Q: What does r2SCAN give for an O atom (bonded to 1 In, 1 Ga and 1 Zn at 1.82 to 2.21 Å) in amorphous InGaZnO4 (cooled at 270 K/ps) (defect-free, quenched sample 6) (remark: such values missed their lab check; a learned potential made the glass)?
A: The ¹⁷O quadrupolar coupling constant C_Q is 5.50 MHz and the quadrupolar asymmetry is 0.17.